Computed values

Crystal  Symmetry  System  Theory  Remark  Result
indium on the aluminum site near the interface of a-Al$_2$O$_3$ on a-InGaZn$_4$O$_7$  -  0.9 Å into the amorphous Al2O3 from interface 2, at a site bonded to 5 O, Fermi level at the VBM of amorphous InGaZn4O7, against tetragonal In and fcc Al  HISS  one site in one model; a hybrid's energy for a metal is a doubtful reference; not checked against measurements  formation energy of the 0 charge state 4.56 eV
N$_2$ on PF$_3$/Ir(111) at a precoverage of 2.9 PF$_3$/nm²  -  slab cell with a surface area of 1.03 nm²  rev-vdW-DF2  -  net atoms-in-molecules (AIM) charge of the adsorbate -0.17 e; adsorption-induced work function shift Δφ -0.01 eV; upper end of the adsorbate's harmonic vibrational spectrum 2153 1/cm
polar orthorhombic (Pca21) HfO2 with Sr on 3.12% of the cation sites, compensating vacancies on 1.56% of the O sites and uncompensated vacancies on 3.12% of the O sites  -  stress-free, one quasi-random Hf31SrO61 cell, uniform polarization reversal with oxygen crossing the cation planes, through Pbcm  HSE06 on r2SCAN+rVV10 geometries  not checked against measurements  ferroelectric switching energy barrier 191.4 meV per formula unit
one F atom replacing one O atom in amorphous In-Ga-Zn oxide (In:Ga:Zn atomic ratio 3:1:1)  -  mean over 3 sites with 3 In around the defect's anion  HSE06  a learned potential made the glass; not checked against measurements; a lower hop is often missed; one hop doesn't show how mobile it is  minimum single-hop activation energy for F migration, q = +1 1.81 eV
reaction HI* → H* + I* on Rh(111) precovered with 1.9 (MeCp) per nm²  -  slab cell with a surface area of 1.57 nm²  harmonic transition-state theory on optB88-vdW//rev-vdW-DF2  the same calculation in rev-vdW-DF2 missed its lab check on clean surfaces' barriers; any barrier to entering the layer is left out; the saddle is mainly another motion than the bond's breaking  log10 γ (reaction probability per gas-phase collision with the surface, no blocking by the layer, 300 °C) 0.0
Au (gold)  Fm$\bar{3}$m  vacancy-mediated migration of Al, occupying the Au lattice site, associated with a missing Au atom  RPBE on r2SCAN geometries  the same calculation in r2SCAN missed its lab check on differences between solutes  E$_a$ for diffusion, equilibrium c$_v$ 0.58 eV; diffusion activation energy at constant vacancy concentration 0.29 eV
all-amorphous Al$_2$O$_3$-on-InGa$_3$Zn$_2$O$_8$ stack  -  O atom (bonded to 1 H at 1.00 Å and 2 Al at 1.78 to 1.86 Å; bonded to the added H; 1.9 Å into the amorphous Al2O3 from the interface) at an O vacancy with added 2 H (charge +4; 0.4 Å into the amorphous Al2O3 from the interface) in a stack  HSE06  one small model of the interface; includes a wider rearrangement of the stack; an unsure alignment; the passivant doesn't stay bonded at the defect  ground-state O partial charge from intrinsic atomic orbitals -0.79 e
a-In-Ga-Zn-O (In:Ga:Zn = 5:1:3) containing an Cl_i defect  -  site mean, E$_F$ set to the CBM, μ = ½E(Cl$_2$)  HSE06 (relaxed in HSE06)  a learned potential made the glass; not checked against measurements  energy required to form the defect in charge state -1 -0.50 eV
aqueous Ge-Si scission with OH⁻ as the etching species (Ge(SiH$_3$)(OH)F-SiH$_3$ cluster for SiGe)  -  3 extra explicit H2O, [etchant] = 1 M, associative pathway  ωB97M-V/SMD//B3LYP-D4  this method missed its lab check  Gibbs energy ΔG of the post-reactive complex relative to the reactants at infinite separation (25 °C) -53.7 kJ mol⁻¹
monoclinic hafnia  -  defect pair of a Sn atom occupying a Hf lattice site and a Nb atom occupying a Hf lattice site, energetically preferred configuration in each charge state  HSE06  not checked against measurements  ΔV$_{rel}$ (q = -2, E$_F$ = E$_V$) 12.6 Å³; relaxation volume (charge state -2, electron reservoir at the CBM) 12.5 Å³
HfZrO$_4$ (HZO)  Pc  defect pair of a Ta atom occupying a Hf lattice site and a Sr atom occupying a Hf lattice site, polar orthorhombic phase, Hf and Zr in alternate (001) planes, charge 0, spin 1/2, about C1 symmetry, nucleus: Zr with 7 O at 2.03 to 2.29 Å, 4.01 Å from the atom with the most spin  HSE06  this charge is never the stable one; the isotropic part is numerically unsure by about 3 MHz; the isotropic part lacks core polarization  ⁹¹Zr hyperfine interaction tensor eigenvalue closest to zero -10.7 MHz; ⁹¹Zr principal hyperfine coupling constant of intermediate magnitude -10.9 MHz; zirconium-91 principal hyperfine coupling (largest in magnitude) -26.2 MHz
interstitial Ag in amorphous Zr$_2$Al$_2$O$_7$  -  charge state q = +1, arithmetic mean over cells  r²SCAN  a learned potential made the glass  Ag Bader charge, transition-state configuration of migration 0.53 e; net spin moment at the migration saddle point 0.0 μ_B; Ag nearest-neighbor distance at the top of the migration barrier 2.05 Å; transition-state strain energy of the glass matrix for migration 2.12 eV
aqueous Ge-Si scission with OH⁻ as the etching species (GeH$_2$F-SiH$_3$ cluster for SiGe)  -  3 extra explicit H2O, [etchant] = 1 M, associative pathway  LC-ωPBE-D3(BJ)/SMD//B3LYP-D4  this method missed its lab check; no saddle was found, so a constrained structure stands in for it  ΔG(isolated reactants → transition state 2) for cleavage of the Ge–Si bond at 25 °C 101.7 kJ mol⁻¹; ΔG(isolated reactants → TS3) at 25 °C with the Ge-O bond forming in TS3 95.0 kJ mol⁻¹
gas-phase ligand exchange W((CH3)3CN)2(N(CH3)2)2 + SiH2Cl2 → W((CH3)3CN)2(N(CH3)2)Cl + SiH2ClN(CH3)2  -  -  r2SCAN-D4//ωB97X-D3(BJ)  not checked against measurements  ΔH of reaction at 298 K -47.7 kJ mol⁻¹
GeTe (germanium telluride)  R3m  cleavage along the (0001) plane, polar rhombohedral structure, cut between atomic planes 2.24 Å apart, with Ge outermost on one side and Te on the other  r²SCAN  -  traction at a rigid opening displacement of 0.15 Å 1.27 GPa; traction at a rigid opening displacement of 0.3 Å 1.95 GPa; traction at a rigid opening displacement of 0.45 Å 2.38 GPa; traction at a rigid opening displacement of 0.6 Å 2.63 GPa; traction at a rigid opening displacement of 0.66 Å 2.57 GPa; traction at a rigid opening displacement of 0.8 Å 2.59 GPa
second transition state in the aqueous cleavage of the Si-Si bond of Si(OH)3-Si(GeH3)3 (a cluster model of SiGe) by water  -  3 further explicit waters, in pure water, direct path with no adduct; at this point: H transfer  B3LYP-D4/C-PCM  -  distance between the central Si and the leaving Si 4.751 Å; imaginary frequency magnitude 750 1/cm
amorphous Ga-Zn-O with Ga:Zn = 5:1  -  O atom (bonded to 3 Ga at 1.82 to 1.93 Å) (the higher in coupling of 2 such), defect-free, melt-quenched sample 3  r2SCAN with semicore states  such values missed their lab check; a learned potential made the glass  nuclear quadrupole coupling constant C_Q of ¹⁷O 5.72 MHz
Nb$_3$Al (triniobium aluminide)  Pm$\bar{3}$n  unsupported (111) film with a thickness of 1.09 nm, made, 15 atomic planes thick, aluminum outermost on each side  RPBE on rescaled r2SCAN geometries  this method missed its lab check on elements' work functions  WF 3.83 eV
amorphous In-Ga-Zn oxide (In:Ga:Zn = 3:2:1)  -  In atom (bonded to 5 O at 2.06 to 2.40 Å), defect-free, quenched sample 6  r2SCAN with semicore states  such values missed their lab check, which had only other elements; a learned potential made the glass  ¹¹⁵In quadrupole coupling C_Q (eQV_zz/h) 149 MHz
Ge$_4$SeS$_3$  P$\bar{1}$  Bi atom occupying a Se lattice site, ordered phase of the alloy  HSE06  spin-orbit coupling matters here, and is left out; a charge may not be stable; not checked against measurements  charge-state transition level (+/0) referenced to the VBM 0.34 eV; charge-state transition level (+/0) under the CBM 1.30 eV; charge-state transition level (0/−) referenced to the VBM 0.55 eV; charge-state transition level (0/−) under the CBM 1.09 eV
ZnO (zinc oxide)  -  defect pair of a Li atom occupying a Zn lattice site and a Cu atom occupying a Zn lattice site, charge -1, spin 1/2, about Cs symmetry, nucleus: Cu with 4 O at 1.86 to 2.02 Å, part of the defect and with the most spin  DD-PBE0 on HSE06 geometries  -  Voronoi atomic spin population ρ 0.783 electrons
Y$_2$O$_3$(111) (bixbyite, hydroxylated, 3.1 bridging OH/nm²)  -  band of the antisymmetric C-H stretch of CH3 bonded to Si (6 modes per cell) at the reacting site after the step O-H* + SiMe3(NMe2) → O-SiMe3* + HNMe2, 1.9 nm² per periodic cell  r2SCAN+rVV10  such values missed their lab check in r2SCAN+rVV10; the product may have lower forms  lower end of the band's harmonic frequency range 3025 1/cm; ω$_{harm}$ (highest mode of the band) 3088 1/cm; vibrational wavenumber (harmonic, probing field normal to the surface) 3070 1/cm; harmonic wavenumber for an electric field parallel to the surface 3064 1/cm
4H-silicon carbide  -  defect pair of interstitial H and a Ti atom occupying a Si lattice site, quasi-cubic (k) Si site, total magnetic moment 1 μB for q = 0 and 0 μB for q = -1, metastable configuration for q = 0  HISS  one charge is never the lowest (negative U); a lower electronic state was found; such values missed their lab check  Franck–Condon energy E$_{FC}$ in final charge state 0, from the ground-state geometry of initial charge state -1 1.67 eV; Franck–Condon energy E$_{FC}$ in final charge state -1, from the ground-state geometry of initial charge state 0 2.11 eV
hydroxylated β-Ga2O3(010), with 5.8 terminal OH and 5.8 bridging OH per nm²  -  C atom (in C2H5Ga; bonded to 3 H and C) of the adsorbed product of the step O-H* + O-GaEt2* → (O)2GaEt* + C2H6 (earlier: GaEt3 binds at O-H and loses Et as C2H6), coverage 0.73 per nm²  r2SCAN ΔSCF on r2SCAN+rVV10 geometries  not checked against measurements; the product may have lower forms  shift in carbon 1s binding energy from that of carbon bonded to 3 H and one C in gaseous triethylgallium (TEG) -0.95 eV; initial-state part of the C 1s shift (relative to C bonded to 3 H and C in gaseous GaEt3) -0.20 eV; screening contribution to the C 1s CLS vs. C bonded to 3 H and C in gas-phase triethylgallium -0.75 eV